First-principles data

We ran r2SCAN+rVV10 on the neutral V_Pt defect (next to 6 Te) in Pt₅Se₆Te₄ (P1̄) (30-atom cell) and found that its mean density of states in a window of roughly ±0.4 eV centred on E_F is 0.324 states/eV per atom.
When S substituting for B (site 2 of 2) in β-MoB2 (R-3m) (1 in 16) is calculated with r2SCAN+SOC, the mean density of states in a window of roughly ±0.4 eV centred on E_F is 0.276 states/eV per atom.
We ran HSE on the neutral V_O defect (2-fold site) in Cu₂MnO₅ (C2/m) (32-atom cell) and found that its mean density of states in a window of roughly ±0.4 eV centred on E_F is 0.101 states/eV per atom, its spin polarization P close to the Fermi level is -3.66 %, its total spin magnetic moment of the cell is 5.999 μB and its largest local spin magnetic moment μ_spin is 2.369 μB.
When RuY₂LaCa (P4/mmm) is calculated with r2SCAN+SOC, the mean density of states in a window of roughly ±0.4 eV centred on E_F is 0.965 states/eV per atom.
When Zn₂Cu₂Ca (I4/mmm) is calculated with r²SCAN, the mean density of states in a window of roughly ±0.4 eV centred on E_F is 0.440 states/eV per atom.
When the O_P defect in Cu₅PdBaP₂ (P4/mmm) (1 in 8) is calculated with r²SCAN, the mean density of states in a window of roughly ±0.4 eV centred on E_F is 0.361 states/eV per atom.
We ran rSCAN on the Si_N defect (6-fold site) in WZnN₂ (P6₃mc) (6.25% Si) and found that its mean density of states in a window of roughly ±0.4 eV centred on E_F is 0.098 states/eV per atom.
When GaHf₆Sb₂ (P6̄2m) is calculated with r²SCAN, the mean density of states in a window of roughly ±0.4 eV centred on E_F is 0.348 states/eV per atom.
We ran GGA-PBEsol on the neutral Se_Pd defect (next to 4 Se and 2 Te) in Pd₂TeSe₃ (Pc) (24-atom cell) and found that its mean density of states in a window of roughly ±0.4 eV centred on E_F is 0.540 states/eV per atom.
We ran TM on the neutral Vac_C defect (site 1 of 3) in monoclinic V₆C₅ (C2/m) (33-atom cell) and found that its mean density of states in a window of roughly ±0.4 eV centred on E_F is 0.502 states/eV per atom.
When the Cd_Al defect (6-fold site) in Al₇Ag₂CaSr₂ (C2/m) (1 in 21) is calculated with mBEEF, the mean density of states in a window of roughly ±0.4 eV centred on E_F is 0.383 states/eV per atom.
We ran HSE on Mo substituting for W in WH (P-3m1) (1 in 18) and found that its mean density of states in a window of roughly ±0.4 eV centred on E_F is 0.287 states/eV per atom.
When a neutral Mo vacancy (site 3 of 4) in Ti3Mo4RuN8 (Cm) (32-atom cell) is calculated with HSE12, the mean density of states in a window of roughly ±0.4 eV centred on E_F is 0.185 states/eV per atom.
We ran r²SCAN on the C_N defect in PtY₂N₂ (I4/mmm) (1 in 10) and found that its mean density of states in a window of roughly ±0.4 eV centred on E_F is 0.234 states/eV per atom.
We ran HSE on VMo (Pmmn) and found that its mean density of states in a window of roughly ±0.4 eV centred on E_F is 0.641 states/eV per atom.
We ran SG4 on SnGe₃Pb₅C (R3m) and found that its mean density of states in a window of roughly ±0.4 eV centred on E_F is 0.426 states/eV per atom.
When the Mg_Pt defect in fluorite-type Al₂Pt (Fm3̄m) (1 in 8) is calculated with HSEsol, the mean density of states in a window of roughly ±0.4 eV centred on E_F is 0.339 states/eV per atom.
We ran HSE12s on Pb substituting for Sb in Ca5Sb3 (P63/mcm) (1 in 12) and found that its mean density of states in a window of roughly ±0.4 eV centred on E_F is 0.220 states/eV per atom.
We ran HSE03 on ZrNbCo4 (F-43m) and found that its mean density of states in a window of roughly ±0.4 eV centred on E_F is 0.687 states/eV per atom, its spin polarization P close to the Fermi level is 33.19 % and its largest local spin magnetic moment μ_spin is 1.859 μB.
We ran r²SCAN on GaAlCu₄Au₂Mg₈ (P2/m) and found that its mean density of states in a window of roughly ±0.4 eV centred on E_F is 0.275 states/eV per atom.
When Al₄Co₂TaTi (P4mm) is calculated with r²SCAN, the mean density of states in a window of roughly ±0.4 eV centred on E_F is 0.620 states/eV per atom.
When the neutral V_Pt defect (next to 2 Ir and 10 Pt) in Pt₇Ir (Fm3̄m) (32-atom cell) is calculated with HSE, the mean density of states in a window of roughly ±0.4 eV centred on E_F is 1.077 states/eV per atom.
We ran r²SCAN on FeGa₃Ba₈Se₄ (Cm) and found that its mean density of states in a window of roughly ±0.4 eV centred on E_F is 0.465 states/eV per atom, its spin polarization P close to the Fermi level is 3.99 %, its largest local spin magnetic moment μ_spin is 2.991 μB and its mixing enthalpy with respect to Cmcm Ba₂GaSe and Cmcm Ba₂FeSe is -12.52 meV/atom.
We ran SCAN+rVV10 on CoCuSi (P6̄2m) and found that its mean density of states in a window of roughly ±0.4 eV centred on E_F is 0.362 states/eV per atom.